Formula; Symmetry; Theory; Resistivity × MFP, worst axis [×10⁻¹⁶ Ω m²]
LaRu2Zn2B; P4/mmm; DFT-r2SCAN; 22.2